DFT results

Formula & Symmetry & Theory & Density [g/cm³] & Energy above competing phases [meV/atom] & Cohesive energy [eV/atom] \\
\hline
RbBaNbSe4 & P21/m & GGA-PBE & 4.12 & -91 & 4.20 \\